{"compound": "Cs₂Sr₂AsP", "space_group": "P4mm", "method": "r²SCAN+rVV10", "hole effective mass m_h* in the (001) plane [m₀]": 2.2, "effective hole mass along the crystallographic c axis [m₀]": 0.60}
{"compound": "BaAs", "space_group": "P6̄m2", "method": "r²SCAN+rVV10", "hole effective mass m_h* in the (001) plane [m₀]": 1.4, "effective hole mass along the crystallographic c axis [m₀]": 0.67}
{"compound": "C14H8Cl2N4O2", "space_group": "C2/m", "method": "r²SCAN+rVV10", "hole eff. mass (4° from a) [m₀]": 35}
{"compound": "BaHfCl₆", "space_group": "C2/c", "method": "r²SCAN+rVV10", "hole effective mass at 19° from [101] [m₀]": 4.7, "hole effective mass at 15° from [101̄] [m₀]": 6.4, "hole effective mass along the b axis [m₀]": 16}
{"compound": "C14H15NO5", "space_group": "P1", "method": "r²SCAN+rVV10", "hole eff. mass (5° from a) [m₀]": 4.8}
{"compound": "Pr₂US₅", "space_group": "Pnma", "method": "r2SCAN", "hole effective mass along the b axis [m₀]": 1.3, "effective hole mass along the crystallographic c axis [m₀]": 7.0, "hole effective mass along the a axis [m₀]": 25}
{"compound": "TlYSe2", "space_group": "R-3m", "method": "r²SCAN+rVV10", "hole effective mass m_h* in the (001) plane [m₀]": 0.44, "effective hole mass along the crystallographic c axis [m₀]": 0.17}
{"compound": "BaCa₃(CO₃)₄", "space_group": "R32", "method": "r2SCAN", "hole effective mass m_h* in the (001) plane [m₀]": 4.5, "effective hole mass along the crystallographic c axis [m₀]": 8.7}
{"compound": "C₂₈H₃₂B₂N₈O₂S₄U", "space_group": "P1̄", "method": "r²SCAN+rVV10", "hole effective mass at 3° from [11̄0] [m₀]": 1.1, "hole effective mass at 11° from [110] [m₀]": 15}
{"compound": "C₁₂H₈O₂N₄", "space_group": "C2/m", "method": "r²SCAN+rVV10", "hole eff. mass (5° from a) [m₀]": 1.4, "hole effective mass along the b axis [m₀]": 3.2, "effective hole mass along a direction tilted 5° from the normal to the a–b plane [m₀]": 9.6}
{"compound": "C₁₂H₁₀Cl₂N₂", "space_group": "P2₁/c", "method": "r²SCAN+rVV10", "hole effective mass along the b axis [m₀]": 2.4, "effective hole mass along a direction tilted 3° from the normal to the a–b plane [m₀]": 6.3, "hole eff. mass (3° from a) [m₀]": 27}
{"compound": "CsCdHfF7", "space_group": "Cmcm", "method": "r2SCAN", "hole effective mass along the a axis [m₀]": 4.4, "hole effective mass along the b axis [m₀]": 21}